Computed values

Compound & Space group & Case & Theory & Result \\
\hline
VTi$_{2}$Zr$_{2}$N$_{5}$ & #107 & - & PBEsol & N(E) within ~0.2 eV of E$_{F}$ 0.516 states/eV per atom; Hill shear modulus 167.0 GPa; aggregate Young's modulus Y (VRH) 417.5 GPa; C$_{11}$ 514.4 GPa; C$_{12}$ 218.2 GPa; C$_{13}$ 125.0 GPa \\
Ti2Fe3Sb2 & R3m & (11-20) surface, 8.3 Å film & r2SCAN & surface energy 1.95 J/m² \\
Ag$_{6}$NbTa$_{2}$ & #166 & - & PBEsol & bulk elastic modulus 167 GPa \\
ZnLi$_{4}$N$_{2}$ & #166 & (11$\bar{2}$0) surface, thickness t = 3.6 Å & r2SCAN & ionization potential (IP) 3.07 eV \\